First-principles data

1. monoclinic HfO2 (space group P21/c), Ru on Hf's site, net spin 1 μB at charge -1 and 0 μB at charge -2: DD-r2SCAN (remark: such values missed their lab check) E_em^vert (e⁻ capture, initial q = -1) 1.04 eV, optical ionization energy (vertical) for electron detrapping from charge -2 2.94 eV